Computed values

6H-silicon carbide (input structure: variant 1 in space group P63mc) was studied in rev-vdW-DF2, where its structural energy difference relative to the P3m1 form equals -793.2 meV per atom.